HSE06 run on rutile tin dioxide in #136 finished: calculated electronic band gap = 2.90 eV; vs expt.: band gap = 3.5 eV (n-type electrode)
r²SCAN50+SOC run on Li₃AuCl₄ in #160 finished: calculated electronic band gap = 5.87 eV
evGW@r²SCAN run on LiBiS₂ in #166, (0001) in-plane biaxial strain of +1.5% finished: calculated electronic band gap = 2.15 eV
HSE06 run on LaHg₃Al in #107, (001) in-plane biaxial strain of -1% finished: calculated electronic band gap = 0.00 eV